r2SCAN+D4 run on Pt2GaSe6 [C2/m], neutral Se vacancy, Se-rich finished: formation energy E_f = 0.76 eV
DFT (r2SCAN) run on corundum-type diindium trioxide [R3̄c], (101̄4) facet finished: surface energy γ = 1.51 J m⁻²
DFT (r2SCAN) run on PdBi₃Ge₂O₁₁ [Pnnn], neutral Va_O defect finished: ΔM_tot per vacancy = 1.41 μB
DFT (r2SCAN) run on Zr₅N₆ [C2/m] finished: V/N = 13.0 Å³/atom
DFT (r2SCAN) run on Ga₃Mg₃LiTe₈ [Pc] finished: net magnetic moment μ = 0.00 μB per atom
DFT (r2SCAN) run on Al₂Pt₅ [Ibam] finished: calculated band gap Eg = 0.00 eV
DFT (r2SCAN) run on Be₂SiS₂Br₄ [Ibam], (510) facet finished: surface energy γ = 0.03 J m⁻²
hybrid DFT (HSE06) run on BaGeSi₃O₉ [P6̄c2] finished: calculated band gap Eg = 6.00 eV
r2SCAN+D4 run on niobium(IV) telluride [R3̄c] finished: theoretical density = 6.66 g/cm3, decomposition energy (negative if stable) = 29 meV atom⁻¹, electronic DOS g(EF) = 0.25 per eV per atom [measured: NbTe2 (C2/m): density 7.6 g/cm³]
r2SCANh run on Sn₃HgCa₂₄O₃₂ [Pm3̄m] (remark: the magnetic order is undecided) finished: net magnetic moment μ = 0.03 μB per atom
the study of adsorption in HSE06 (starting from r2SCAN+rVV10's structures) run on BeSnP2 [I-42d], (110) surface, slab: large finished: CO adsorption energy (HSE06) = -0.58 eV
DFT (r2SCAN) run on Pd7Al12 [Pm] finished: enthalpy of formation = -0.70 eV atom⁻¹